PET-OMAD-S (machine-learned potential) gives Rh10HfGe5 (Pm) a volume of 14 Å³/atom.

r2SCAN+D3(BJ) predicts that Sb4TeSe3Cl4 (P3m1) (-1.6% equibiaxial strain in (0001)) has an electron effective mass of 0.25 m_e.

GGA-PBEsol predicts that ordered Li3As0.5P0.5 (P-6m2) has an elastic constant C33 of 100.6 GPa, an elastic constant C44 of 22.94 GPa, a Poisson's ratio (Hill average) of 0.167, a longitudinal speed of sound in a polycrystal of 6.347 km/s, a transverse speed of sound in a polycrystal of 4.013 km/s and an elastic Debye temperature of 532.4 K.

r²SCAN gives NiAgCu5 (R3m) (+2% equibiaxial strain in (0001)) a density of states within about 0.2 eV of the Fermi level of 0.428 states/eV per atom, an energy relative to the unstrained cell of 8.211 meV/atom and a mean in-plane stress, positive in tension of 5.083 GPa.

r²SCAN predicts that V2CrSi6 (C222) (+2% equibiaxial strain in (100)) (remark: doubtful) has an energy relative to the unstrained cell of 14.23 meV/atom.

GGA-PBEsol gives Mg2Al6N (Fm-3m) a volume of 16 Å³/atom.

rVV10 gives GeH3BrClF (Pnma) a volume of 19 Å³/atom.

rev-vdW-DF2 predicts that Ta5S8 (C2/m) has a density of states within about 0.4 eV of the Fermi level of 0.357 states/eV per atom.

optB88-vdW gives Ag5Li3 (P4/mmm) (+1% equibiaxial strain in (110)) a density of states within about 0.2 eV of the Fermi level of 0.352 states/eV per atom.

GGA-PBEsol predicts that BaZnPb2 (I4/mmm) (uniaxial strain ∥ [110]: +1%) has a volume of 29 Å³/atom.

SCAN predicts that SnGeTe3 (P-31m) (-3% equibiaxial strain in (0001)) has a computed band gap of 0.0 eV.

DFT-LDA gives Mn3Al2Ge (Cmmm) a density of states within about 0.2 eV of the Fermi level of 0.544 states/eV per atom, a spin polarisation near the Fermi level of -43.91 % and a largest spin moment on one atom of 2.453 μB.

PET-OMat-S (machine-learned potential) predicts that Nb4Co3 (P6/mmm) has a volume of 15 Å³/atom.

GGA-PBEsol gives Cu3AuAg2Zn8 (Pm) (at 5 GPa) (remark: doubtful: the cells may differ in a second way, such as a distortion that only some of them made, so their differences needn't come from the stated change) a volume of 13 Å³/atom.

HSE gives WCoFe6 (Fmmm) (remark: doubtful: it includes the strain energy of another functional's geometry) a formation energy of 0.5 eV/atom.

SOGGA11 gives FeGa2S4 (P-3m1) (spins alternating (10-10) planes) a density of states within about 0.4 eV of the Fermi level of 0.519 states/eV per atom and a largest spin moment on one atom of 3.110 μB.